Calculated properties

1. glassy In$_2$O$_3$, O atom (neighbours In at 2.16 Å (which has 5 O), In at 2.19 Å (5 O), In at 2.19 Å (3 O), In at 2.29 Å (5 O); 3.61 Å from the defect) at an O vacancy holding one H (charge 0; as H on metal; the missing O was bonded to 3 In; nearest metals In at 2.1 Å, In at 2.5 Å, In at 2.5 Å, In at 3.3 Å and In at 3.6 Å): LAK on r²SCAN geometries (remark: a learned potential made the glass; it may ionize in a larger cell; this form is never the stable one in HSE06) s-projected atomic spin population (PAW sphere) 0.006 electrons, l = 1 projected spin population in the atom's PAW augmentation sphere 0.045 electrons
2. amorphous Ga-Zn oxide (Ga:Zn = 5:1), Ga atom (neighbours O at 1.81, 1.86, 1.87 and 1.89 Å; nearest metal Ga at 3.09 Å; 5.15 Å from the defect) at an O vacancy holding one H (charge 0; as H on metal; the missing O was bonded to 2 Ga and 1 Zn; nearest metals Ga at 1.6 Å, Ga at 1.8 Å, Zn at 2.2 Å, Ga at 2.9 Å and Ga at 3.1 Å): LAK on r²SCAN geometries (remark: a learned potential made the glass; it may ionize in a larger cell; this form is never the stable one in HSE06) s-projected atomic spin population (PAW sphere) 0.008 electrons, l = 1 projected spin population in the atom's PAW augmentation sphere 0.003 electrons, local d spin magnetization in the PAW sphere 0.001 electrons
3. amorphous indium gallium zinc oxide with an atomic ratio of In:Ga:Zn = 5:1:6, H atom (neighbours Ga at 1.78 Å (which has 4 O); nearest O at 1.94 and 2.50 Å) at interstitial H (charge 0; as H on metal; nearest metals Ga at 1.8 Å, Zn at 2.6 Å, Zn at 2.7 Å, Ga at 2.7 Å and In at 3.1 Å): r²SCAN (remark: a learned potential made the glass; this form is never the stable one in HSE06) s-projected atomic spin population (PAW sphere) 0.231 electrons
4. reduced-density amorphous InGaZnO$_4$ (ρ = 5.24 g cm⁻³), In atom (neighbours O at 2.10, 2.14, 2.18, 2.20, 2.22 and 2.28 Å; nearest metal Ga at 2.86 Å; 4.01 Å from the defect) at an O vacancy (charge +1; the missing O was bonded to 2 In and 1 Ga; nearest metals In at 2.4 Å, In at 2.5 Å, Ga at 3.1 Å, Ga at 3.1 Å and In at 3.5 Å): HSE06 on r²SCAN geometries (remark: a learned potential made the glass; this form is never the stable one in HSE06) s-projected atomic spin population (PAW sphere) 0.005 electrons, l = 1 projected spin population in the atom's PAW augmentation sphere 0.003 electrons, local d spin magnetization in the PAW sphere 0.001 electrons
5. amorphous indium gallium zinc oxide with an atomic ratio of In:Ga:Zn = 2:1:1, Zn atom (neighbours O at 1.91, 1.97, 1.97 and 2.06 Å; H at 1.80 Å; nearest metal Ga at 2.93 Å; 1.8 Å from the defect) at interstitial H (charge 0; as H on metal; nearest metals Zn at 1.8 Å, Zn at 1.9 Å, In at 2.0 Å, Zn at 2.4 Å and Ga at 3.2 Å): r²SCAN (remark: a learned potential made the glass; this form is never the stable one in HSE06) s-projected atomic spin population (PAW sphere) -0.006 electrons, l = 1 projected spin population in the atom's PAW augmentation sphere -0.007 electrons, local d spin magnetization in the PAW sphere 0.066 electrons
6. glassy Ga$_2$O$_3$, Ga atom (neighbours O at 1.84, 1.87, 1.90, 2.00 and 2.10 Å; nearest metal Ga at 2.91 Å; 1.99 Å from the defect) at an O vacancy (charge +1; the missing O was bonded to 3 Ga; nearest metals Ga at 1.7 Å, Ga at 2.0 Å, Ga at 2.3 Å, Ga at 3.1 Å and Ga at 3.2 Å): LAK on r²SCAN geometries (remark: a learned potential made the glass; this form is never the stable one in HSE06) s-projected atomic spin population (PAW sphere) 0.003 electrons, l = 1 projected spin population in the atom's PAW augmentation sphere 0.006 electrons, local d spin magnetization in the PAW sphere 0.008 electrons
7. amorphous In-Zn oxide (In:Zn = 1:3), Zn atom (neighbours O at 1.97, 1.98, 1.99 and 2.04 Å; H at 1.76 Å; nearest metal Zn at 2.77 Å; 1.76 Å from the defect) at interstitial H (charge 0; as H on metal; nearest metals Zn at 1.8 Å, Zn at 1.8 Å, Zn at 2.4 Å, Zn at 3.0 Å and Zn at 3.1 Å): r²SCAN (remark: a learned potential made the glass; the structure isn't a minimum in HSE06; this form is never the stable one in HSE06) s-projected atomic spin population (PAW sphere) -0.012 electrons, l = 1 projected spin population in the atom's PAW augmentation sphere -0.006 electrons, local d spin magnetization in the PAW sphere 0.080 electrons
8. non-crystalline Ga-Zn oxide of metal composition Ga:Zn = 1:2, Zn atom (neighbours O at 1.87, 1.94 and 1.95 Å; nearest metal Ga at 2.74 Å; 2.77 Å from the defect) at interstitial H (charge 0; as a hydroxyl; nearest metals Ga at 2.4 Å, Zn at 2.5 Å, Ga at 2.6 Å, Zn at 2.7 Å and Zn at 2.8 Å): LAK on r²SCAN geometries (remark: a learned potential made the glass; this form is never the stable one in HSE06) s-projected atomic spin population (PAW sphere) 0.015 electrons, l = 1 projected spin population in the atom's PAW augmentation sphere 0.027 electrons, local d spin magnetization in the PAW sphere 0.019 electrons